Ag$_{3}$CaBa$_{2}$Sb$_{4}$ (space group No. 115) by r2SCAN+rVV10 → volume per atom 28.7 A^3/atom
HfIrPtZn (space group F-43m) by r2SCAN meta-GGA → volume per atom 15.9 A^3/atom
InGeF$_{3}$ (space group No. 11) by r2SCAN+rVV10 → volume per atom 18.1 A^3/atom
Au5Si2Te7 (space group C2) by r2SCAN+rVV10 → volume per atom 29.0 A^3/atom